Computed values

With PET-OMat-S (machine-learned potential), we obtain for Hf4Ni3Cu (space group Pm, no. 6) an atomic volume of 16 Å^3/atom. With PET-OMat-S (machine-learned potential), we obtain for Ba3NiRu2Ir3Sb5As (space group P1, no. 1) an atomic volume of 25 Å^3/atom. With GGA-PBEsol, we obtain for Zn3CuSn3SiP8 (space group C2, no. 5) an atomic volume of 21 Å^3/atom. Calculations on CsRb3Br4F4 (space group Amm2, no. 38) with HSE yield an atomic volume of 29 Å^3/atom. Calculations on 9R-BaGeO3 (space group R-3m) with GGA-PBEsol yield an atomic volume of 13 Å^3/atom. Calculations on YAgSe2 (space group P-421m, no. 113) with MACE-MPA-0 (machine-learned potential) yield an atomic volume of 25 Å^3/atom. Calculations on CsRbMgFeH6 (space group P3m1, no. 156) with r2SCAN+rVV10 yield an atomic volume of 15 Å^3/atom. With r2SCAN+rVV10, we obtain for RhNi3Si2 (space group Pmc21, no. 26) an atomic volume of 11 Å^3/atom.